Computed values

bare Ru(0001) surface, surface Ru atom (bonded to H and 9 Ru, and to C of the adsorbate; level with the adsorbate-free surface's top heavy atom; one of 4 alike) beside intact adsorbed Mo(C6H6)2, adsorbate coverage of 0.99 per nm² by r2SCAN ΔSCF on r2SCAN+rVV10 geometries (remark: its lab check passed, but had no case like this; partly dissociated, with a bond stretched by over 18%; at best metastable, as a reacted form is lower) -> Ru 3d5/2 core-level binding energy (CLBE, Fermi-level reference, aligned to one measured peak) 279.65 eV, Ru 3d5/2 binding energy shift relative to the substrate peak -0.34 eV, Ru 3d5/2 CLS in the initial-state approximation, relative to the substrate peak -0.29 eV, final-state relaxation term in BE(Ru 3d5/2) − BE(substrate Ru 3d5/2) -0.05 eV